Computed values

## InGaZnO4 in a low-density amorphous state at 5.53 g/cm³, Zn atom (bonded to 4 O; 3.43 Å from the defect) at an O vacancy (charge 0; the missing O was bonded to 1 In, 1 Ga and 1 Zn; nearest metals Zn at 1.4 Å, Ga at 1.7 Å, In at 1.9 Å, Zn at 2.8 Å and Zn at 3.4 Å)
LAK on r²SCAN geometries results
remark: such values missed their lab check; a learned potential made the glass; the sign means little, as η is near 1
nuclear quadrupole coupling constant C_Q of ⁶⁷Zn: 21.6 MHz